Simulation summary

One impact of a neutral 50 eV Ar atom on Mo(110) + 0.5 ML O (3-fold hollow, 2×1) (normal incidence, aimed 0.1 Å from the highest Mo atom, on a line passing 1.77 Å from O 1.1 Å above the top and 1.78 Å from O 1.1 Å above the top, slab at 0 K, depth measured below the host's highest atom, negative above it) was studied in r²SCAN molecular dynamics (remark: one trajectory, not a mean), where its gain in potential energy (at 27.6 fs) equals 8.74 eV, its gain in potential energy (at 35.9 fs) equals 10.04 eV, its gain in potential energy (at 43.8 fs) equals 15.75 eV, its gain in potential energy (at 51.6 fs) equals 14.25 eV, its gain in potential energy (at 67.3 fs) equals 17.76 eV and its gain in potential energy (at 75.1 fs) equals 20.02 eV.

The Zr(La)–O(i) pair in hexagonal lanthanum(III) oxide (charge +2, spin 1/2, about C1 symmetry, nucleus: La with 7 O at 2.34 to 2.74 Å, 4.76 Å from the atom with the most spin) was studied in DD-PBE0 on HSE06 geometries, where its net spin on the atom (in its Voronoi cell) equals 0.003 electrons.

Ta–O bond scission in TaO(OH)2-OTaO(OH)2, a molecular model of Ta2O5, via acidic hydrolysis with H3O⁺ in water (microsolvated by 4 additional H2O, c(etchant) = 1 mol/L, bond hydrolysis) was studied in LC-ωPBE-D3(BJ)/SMD//B3LYP-D4 (remark: this method missed its lab check; the change with temperature is unreliable; the metal has fewer neighbors than in many solids, so may react far more easily than its film; the metal may hold too few waters; ωB97M-V's barriers on metals are below measured ones; forms with a further bridge, which can be much lower, were left out), where its log10 of the Eyring rate per bond in s⁻¹ (80 °C, 1 mol/L of etchant) equals 3.2 and its log10 of the Eyring rate per bond in s⁻¹ (160 °C, 1 mol/L of etchant) equals 4.9.

Within HSE06, an Au(Hf) center in hafnon (hafnium orthosilicate) is found to have a distance from the Au atom to its nearest neighbour, O (charge -3) of 2.27 Å and a displacement of the Au atom from the lattice site (charge -3) of 0.01 Å.